TaSi₅Ge₆ (C2, No. 5); DFT (r2SCAN) (remark: without LO-TO splitting); top zone-centre optical mode: 390 cm⁻¹